First-principles data

* URhSi2 [Pnma]: DFT-r2SCAN r2SCAN work of adhesion to Mg(0001) 1.40 J/m2
* Ge5 La8 Pt1 [I4̄, No. 82]: DFT-r2SCAN r2SCAN work of adhesion to Mg(0001) 1.21 J/m2, wetting ratio Wad/2γ with Mg(0001) (r²SCAN) 0.992
* ditantalum silicide [I4/mcm, No. 140], partner: Mg(0001), face: (1 0 1): DFT-r2SCAN r2SCAN work of adhesion to Mg(0001) 2.08 J/m2
* zinc-blende CdS [F-43m]: DFT-r2SCAN r2SCAN work of adhesion to Mg(0001) 0.78 J/m2, r2SCAN interface energy with Mg(0001) 0.30 J/m2, wetting ratio Wad/2γ with Mg(0001) (r²SCAN) 0.64
* S1 Zr2 [P6₃/mmc, No. 194]: DFT-r2SCAN r2SCAN work of adhesion to Mg(0001) 0.92 J/m2, r2SCAN interface energy with Mg(0001) 1.18 J/m2, wetting ratio Wad/2γ with Mg(0001) (r²SCAN) 0.75
* Co1 La6 Pb2 [Fm3̄m, No. 225]: DFT-r2SCAN r2SCAN work of adhesion to Mg(0001) 1.11 J/m2, r2SCAN interface energy with Mg(0001) 0.14 J/m2, wetting ratio Wad/2γ with Mg(0001) (r²SCAN) 0.908
* Al5 Hf1 Pd2 [I4/mmm, No. 139]: DFT-r2SCAN r2SCAN work of adhesion to Mg(0001) 1.72 J/m2, r2SCAN interface energy with Mg(0001) 0.40 J/m2, wetting ratio Wad/2γ with Mg(0001) (r²SCAN) 1.411